Relaxed structures from a DFT study of a Si dangling bond (backed by two Si and one O) near the interface of Al2O3 on Si(001)

They can include metastable forms and reference structures, such as a clean host or a free molecule. Learned potentials proposed many of the starting structures, and made any amorphous part.

A reaction's end (Al54H4O93Si104), relaxed in r2SCAN:
255
Lattice="10.8885 0 0 0 10.8885 0 0.0498 0.3116 31.9149" pbc="T T T"
O 4.103 7.03 0.016
Si 2.783 3.087 0.323
Si 0.272 5.333 0.441
Si 8.367 2.617 0.538
Si 6.038 10.426 0.473
Si 3.102 8.23 0.622
Si 7.775 8.776 0.618
Si 10.706 0.485 0.65
Si 5.109 5.933 0.708
Si 1.43 6.968 1.75
Si 6.87 1.353 1.815
Si 1.487 1.682 1.819
Si 9.647 4.154 1.835
Si 4.002 4.283 1.949
Si 6.864 7.009 1.865
Si 4.328 9.672 1.947
Si 9.524 9.723 1.861
Si 2.836 0.198 3.122
Si 5.507 2.853 3.114
Si 8.267 5.585 3.132
Si 0.068 8.325 3.124
Si 8.225 0.156 3.321
Si 0.057 2.85 3.292
Si 2.71 5.669 3.294
Si 5.551 8.293 3.365
Si 4.156 1.533 4.548
Si 6.875 4.224 4.498
Si 9.596 6.971 4.531
Si 1.445 9.707 4.488
Si 1.389 4.26 4.629
Si 9.589 1.516 4.652
Si 4.118 6.969 4.652
Si 6.898 9.668 4.687
Si 0.091 0.132 5.928
Si 2.787 2.88 5.933
Si 8.206 2.899 5.947
Si 5.515 5.57 5.916
Si 2.763 8.366 5.942
Si 5.494 0.174 5.962
Si 0.036 5.626 5.959
Si 8.267 8.295 5.98
Si 1.427 1.507 7.304
Si 6.861 1.533 7.326
Si 4.154 4.231 7.293
Si 9.566 4.256 7.318
Si 6.865 6.933 7.307
Si 1.417 6.988 7.312
Si 4.124 9.697 7.322
Si 9.628 9.677 7.313
Si 2.796 5.603 8.648
Si 2.766 0.152 8.691
Si 8.249 0.153 8.661
Si 0.045 2.868 8.66
Si 5.492 2.892 8.679
Si 8.218 5.598 8.695
Si 0.07 8.334 8.692
Si 5.498 8.314 8.66
Si 4.134 1.519 10.02
Si 1.418 4.24 10.003
Si 4.151 6.946 10.045
Si 9.581 6.988 10.034
Si 6.881 9.674 10.016
Si 9.583 1.512 10.065
Si 6.86 4.236 10.053
Si 1.408 9.683 10.078
Si 5.534 0.18 11.349
Si 2.756 2.857 11.369
Si 8.188 2.859 11.425
Si 0.057 5.616 11.352
Si 5.545 5.615 11.429
Si 2.774 8.296 11.405
Si 8.222 8.325 11.423
Si 0.038 0.144 11.459
Si 4.171 4.18 12.686
Si 9.552 4.292 12.696
Si 4.195 9.688 12.663
Si 1.413 1.524 12.794
Si 6.839 1.485 12.827
Si 1.392 6.933 12.769
Si 6.914 6.968 12.843
Si 9.53 9.684 12.842
Si 2.828 5.518 14.003
Si 10.848 2.94 14.051
Si 5.536 8.42 14.097
Si 2.864 10.995 14.051
Si 5.457 2.861 14.164
Si 8.281 5.569 14.22
Si 10.887 8.274 14.158
Si 8.155 0.146 14.27
Si 4.158 6.968 15.258
Si 1.446 4.188 15.361
Si 1.448 9.672 15.36
Si 9.502 1.655 15.519
Si 6.839 4.19 15.538
Si 4.102 1.473 15.562
Si 9.604 6.941 15.68
Si 6.768 9.683 15.717
Si 0.462 0.597 16.407
Si 2.155 2.279 16.574
Si 5.694 5.897 16.648
Si 2.681 8.134 16.616
Si 0.522 5.801 16.758
Si 7.976 8.097 17.025
Si 5.589 0.428 17.105
Si 7.959 2.717 17.056
O 1.576 7.015 17.147
O 6.855 6.903 17.282
O 6.962 1.378 17.517
H 0.148 0.303 17.835
H 4.908 5.347 17.77
O 3.602 8.706 17.8
O 2.175 2.346 18.236
O 0.436 5.031 18.201
O 8.521 8.746 18.393
O 8.3 3.33 18.488
O 5.186 0.37 18.741
Al 1.603 0.837 19.288
Al 1.033 3.614 19.261
O 1.494 10.012 19.278
Al 7.015 0.87 19.427
Al 3.736 8.246 19.46
O 8.775 0.59 19.608
O 2.474 4.645 19.631
O 5.436 7.592 19.613
O 0.332 2.031 19.695
O 5.381 4.687 19.844
Al 1.153 6.03 19.771
O 7.914 5.583 19.88
Al 8.642 9.611 19.941
O 2.249 7.454 19.999
Al 6.249 6.125 20.063
O 10.688 7.193 20.101
Al 7.652 3.749 20.171
O 6.579 2.284 20.331
O 6.904 10.14 20.32
Al 4.425 0.199 20.436
Al 0.855 8.764 20.357
O 2.878 1.04 20.517
Al 9.822 1.571 20.644
Al 3.881 4.405 20.611
O 0.225 4.673 20.567
Al 9.13 6.589 20.725
O 4.28 9.387 20.701
O 10.17 9.612 20.806
Al 6.02 8.692 20.981
O 8.084 8.077 21.093
O 9.074 3.102 21.187
O 4.118 3.006 21.658
O 6.111 6.59 21.807
O 5.235 0.712 21.937
O 3.401 5.47 22.041
O 10.592 0.902 22.061
Al 2.762 1.908 22.064
Al 5.844 2.489 22.098
O 6.934 4.037 22.075
O 1.373 9.178 22.117
Al 10.467 4.392 22.172
O 9.093 5.657 22.261
O 1.494 3.138 22.374
Al 10.634 10.003 22.523
O 6.213 9.116 22.745
Al 4.658 6.433 22.776
O 7.371 1.648 22.926
Al 8.206 8.411 22.896
Al 6.675 10.91 22.915
Al 8.325 3.102 23.002
Al 2.185 4.623 23.04
O 0.726 5.582 23.084
Al 7.219 5.552 23.124
O 9.996 8.275 23.187
O 8.357 10.188 23.235
O 2.112 0.885 23.319
O 3.983 7.933 23.256
Al 2.426 8.724 23.409
O 10.065 3.135 23.482
Al 0.391 1.753 23.553
O 5.326 2.746 23.999
O 5.492 5.549 24.014
Al 10.9 6.966 23.968
O 7.646 7.13 23.983
O 7.955 4.336 24.345
Al 4.971 9.166 24.271
O 10.737 10.785 24.257
O 3.007 4.066 24.473
O 5.761 10.805 24.515
O 1.472 7.809 24.594
O 3.211 9.75 24.671
Al 4.762 4.204 24.785
Al 9.114 10.465 24.83
Al 2.154 0.392 25.068
Al 5.077 1.405 25.078
O 1.009 1.995 25.345
O 10.234 6.169 25.384
O 3.441 1.506 25.607
Al 8.849 5.098 25.619
Al 7.352 7.68 25.663
O 5.65 8.257 25.659
O 8.52 9.041 25.699
Al 2.293 3.101 25.903
O 8.54 0.612 26.157
Al 1.976 8.375 26.235
O 1.452 10.161 26.433
O 1.796 4.892 26.51
O 7.68 6.105 26.483
O 5.84 2.018 26.575
O 4.529 4.417 26.567
O 9.866 4.287 26.865
Al 0.289 5.707 26.948
O 3.426 7.367 26.854
Al 7.332 1.365 27.14
Al 3.271 5.612 27.166
O 0.758 7.491 27.207
Al 5.124 8.095 27.44
Al 8.212 9.759 27.356
O 2.86 2.816 27.635
Al 4.711 2.864 27.711
O 7.203 8.312 27.665
Al 0.427 10.866 27.707
O 9.933 9.739 27.938
Al 9.697 2.976 27.958
O 7.978 2.647 28.114
Al 7.573 6.637 28.198
O 7.042 10.9 28.205
O 10.573 1.499 28.321
O 5.652 6.593 28.413
O 4.649 9.438 28.379
Al 10.62 8.153 28.49
O 9.361 6.966 28.598
O 0.501 5.33 28.805
O 4.447 1.372 28.857
Al 2.701 1.64 28.929
O 1.8 11.011 28.909
O 5.647 3.774 28.999
O 3.278 5.264 29.018
Al 5.435 10.765 29.109
O 7.919 5.252 29.304
Al 5.003 5.36 29.438
Al 7.371 3.613 29.469
Al 9.741 5.47 29.616
O 9.827 3.519 29.668
Al 1.772 4.533 29.715
O 1.559 2.73 29.849
O 0.588 8.611 29.868
Al 10.804 2.042 30.119
Al 1.441 9.978 30.327
O 5.776 10.886 30.82
O 0.394 0.433 31.011
O 7.461 3.379 31.205
O 5.645 5.441 31.156
O 10.193 6.058 31.19
H 8.23 8.684 31.153
H 6.266 4.682 31.344
O 2.695 9.583 31.404
O 1.577 4.723 31.567
O 9.712 1.967 31.811

A reaction's end (Al54H4O93Si104), relaxed in HSE06:
255
Lattice="10.8885 0 0 0 10.8885 0 0.0498 0.3116 31.9149" pbc="T T T"
O 4.094 7.032 0.038
Si 2.773 3.096 0.329
Si 0.268 5.329 0.447
Si 8.367 2.62 0.544
Si 6.033 10.426 0.487
Si 3.091 8.225 0.641
Si 7.77 8.784 0.647
Si 10.7 0.498 0.66
Si 5.104 5.936 0.717
Si 6.87 1.356 1.822
Si 1.483 1.692 1.833
Si 9.644 4.156 1.846
Si 1.424 6.962 1.766
Si 6.857 7.013 1.882
Si 9.522 9.734 1.879
Si 3.998 4.285 1.959
Si 4.322 9.673 1.956
Si 2.834 0.205 3.131
Si 5.507 2.857 3.121
Si 8.265 5.589 3.142
Si 0.066 8.329 3.134
Si 8.222 0.164 3.332
Si 0.055 2.856 3.303
Si 2.709 5.67 3.307
Si 5.546 8.299 3.376
Si 6.875 4.226 4.505
Si 9.595 6.976 4.539
Si 1.446 9.71 4.494
Si 4.157 1.538 4.554
Si 1.39 4.263 4.639
Si 9.588 1.522 4.662
Si 4.117 6.972 4.661
Si 6.897 9.673 4.694
Si 0.093 0.137 5.932
Si 2.79 2.884 5.939
Si 5.517 5.574 5.92
Si 2.763 8.371 5.949
Si 5.495 0.18 5.967
Si 8.208 2.906 5.954
Si 0.037 5.632 5.965
Si 8.268 8.3 5.984
Si 1.431 1.51 7.306
Si 6.864 1.538 7.33
Si 4.157 4.235 7.296
Si 9.57 4.261 7.322
Si 6.868 6.937 7.309
Si 1.419 6.993 7.317
Si 4.128 9.702 7.325
Si 9.631 9.681 7.315
Si 2.801 5.608 8.649
Si 2.771 0.156 8.692
Si 8.254 0.159 8.661
Si 0.05 2.873 8.66
Si 5.496 2.897 8.681
Si 8.223 5.605 8.697
Si 0.074 8.34 8.694
Si 5.503 8.319 8.661
Si 4.139 1.523 10.02
Si 1.426 4.243 10
Si 4.156 6.952 10.044
Si 9.586 6.993 10.033
Si 6.889 9.678 10.014
Si 9.589 1.517 10.065
Si 6.864 4.242 10.052
Si 1.414 9.689 10.078
Si 5.542 0.185 11.344
Si 0.066 5.621 11.346
Si 2.761 2.861 11.367
Si 8.194 2.866 11.42
Si 5.551 5.622 11.425
Si 2.781 8.303 11.402
Si 8.229 8.33 11.419
Si 0.046 0.151 11.457
Si 4.178 4.186 12.681
Si 9.561 4.298 12.687
Si 4.205 9.694 12.657
Si 1.42 1.53 12.794
Si 6.846 1.493 12.819
Si 1.401 6.938 12.763
Si 6.921 6.973 12.838
Si 9.539 9.69 12.835
Si 10.854 2.945 14.043
Si 2.835 5.524 13.998
Si 2.878 11.003 14.044
Si 10.896 8.279 14.146
Si 5.545 8.425 14.091
Si 5.466 2.871 14.156
Si 8.294 5.577 14.209
Si 8.163 0.154 14.257
Si 4.172 6.968 15.253
Si 1.465 9.673 15.342
Si 1.449 4.194 15.351
Si 9.509 1.659 15.507
Si 6.857 4.197 15.524
Si 4.112 1.485 15.552
Si 9.614 6.949 15.668
Si 6.781 9.694 15.702
Si 0.48 0.602 16.379
Si 2.159 2.287 16.559
Si 5.718 5.903 16.638
Si 2.69 8.133 16.605
Si 0.528 5.806 16.751
Si 7.969 2.722 17.046
Si 7.99 8.112 17.011
Si 5.606 0.441 17.089
O 1.578 7.021 17.117
O 6.868 6.923 17.258
O 6.978 1.383 17.502
H 0.169 0.305 17.807
H 4.954 5.345 17.77
O 3.595 8.696 17.802
O 2.156 2.353 18.219
O 0.45 5.046 18.199
O 8.529 8.759 18.378
O 8.302 3.332 18.477
O 5.201 0.383 18.721
Al 1.6 0.843 19.285
Al 1.032 3.617 19.259
O 1.472 10.023 19.291
Al 7.023 0.877 19.417
Al 3.724 8.244 19.461
O 8.777 0.589 19.608
O 5.418 7.579 19.645
O 0.333 2.033 19.696
O 2.463 4.643 19.651
Al 1.141 6.029 19.776
O 5.358 4.692 19.85
O 7.9 5.577 19.885
Al 8.639 9.609 19.934
O 2.233 7.458 19.996
Al 6.238 6.115 20.095
O 10.677 7.189 20.108
Al 7.659 3.744 20.165
O 6.58 2.288 20.321
O 6.904 10.143 20.302
Al 4.436 0.215 20.413
Al 0.843 8.764 20.361
O 2.888 1.053 20.499
Al 9.824 1.568 20.644
Al 3.871 4.404 20.628
O 0.213 4.668 20.563
Al 9.118 6.586 20.727
O 4.279 9.406 20.674
O 10.156 9.602 20.814
Al 6.01 8.714 20.967
O 8.069 8.072 21.087
O 9.069 3.095 21.181
O 4.118 3.002 21.667
O 6.113 6.563 21.833
O 5.239 0.714 21.92
O 10.591 0.894 22.057
Al 2.765 1.899 22.059
Al 5.847 2.487 22.093
O 6.935 4.029 22.078
O 3.398 5.465 22.06
O 1.359 9.166 22.123
Al 10.459 4.394 22.169
O 9.089 5.655 22.259
O 1.499 3.126 22.378
Al 10.625 9.997 22.527
O 6.2 9.116 22.732
Al 4.657 6.427 22.793
O 7.365 1.645 22.923
Al 8.196 8.404 22.891
Al 6.664 10.908 22.91
Al 8.323 3.099 22.993
Al 2.178 4.612 23.046
Al 7.213 5.545 23.128
O 0.721 5.573 23.083
O 9.984 8.269 23.193
O 8.34 10.179 23.238
O 2.11 0.871 23.31
O 3.977 7.932 23.255
Al 2.416 8.717 23.413
Al 0.394 1.749 23.541
O 10.063 3.128 23.466
O 5.326 2.742 24.007
O 5.486 5.54 24.031
Al 10.894 6.959 23.967
O 7.636 7.128 23.982
O 7.964 4.334 24.341
Al 4.96 9.162 24.269
O 10.721 10.784 24.254
O 3.001 4.063 24.481
O 5.742 10.802 24.501
O 1.466 7.8 24.595
O 3.198 9.738 24.674
Al 4.753 4.193 24.79
Al 9.103 10.451 24.828
Al 2.146 0.39 25.064
Al 5.074 1.401 25.079
O 1.014 1.989 25.331
O 10.242 6.155 25.385
O 3.438 1.499 25.6
Al 8.851 5.096 25.618
Al 7.345 7.677 25.662
O 5.643 8.259 25.66
O 8.515 9.029 25.696
Al 2.298 3.088 25.903
O 8.515 0.583 26.166
Al 1.973 8.369 26.233
O 1.45 10.158 26.438
O 1.795 4.878 26.522
O 7.685 6.104 26.478
O 5.834 2.001 26.583
O 4.522 4.404 26.572
O 9.862 4.282 26.87
O 3.422 7.358 26.859
Al 0.29 5.698 26.951
Al 7.325 1.352 27.155
Al 3.268 5.601 27.172
O 0.756 7.483 27.207
Al 8.206 9.757 27.346
Al 5.125 8.089 27.444
O 2.863 2.798 27.634
Al 4.71 2.853 27.718
O 7.202 8.304 27.656
Al 0.426 10.855 27.718
O 9.927 9.733 27.927
Al 9.695 2.973 27.965
O 7.978 2.635 28.121
Al 7.576 6.631 28.191
O 7.041 10.889 28.218
O 10.575 1.496 28.321
O 5.656 6.585 28.412
O 4.66 9.426 28.393
Al 10.613 8.151 28.482
O 9.36 6.961 28.601
O 0.502 5.325 28.811
O 4.445 1.364 28.871
Al 2.701 1.636 28.934
O 1.794 11.011 28.922
O 5.651 3.766 29.003
O 3.281 5.254 29.024
Al 5.436 10.755 29.125
O 7.924 5.246 29.298
Al 5.007 5.353 29.436
Al 7.376 3.61 29.475
Al 9.743 5.468 29.617
O 9.829 3.512 29.669
Al 1.771 4.531 29.724
O 1.563 2.729 29.853
O 0.574 8.63 29.853
Al 10.809 2.039 30.118
Al 1.43 9.98 30.338
O 5.775 10.88 30.835
O 0.39 0.44 31.024
O 7.467 3.388 31.211
O 5.639 5.447 31.16
O 10.194 6.048 31.194
H 8.234 8.688 31.188
H 6.267 4.701 31.345
O 2.665 9.569 31.427
O 1.573 4.723 31.578
O 9.713 1.974 31.821
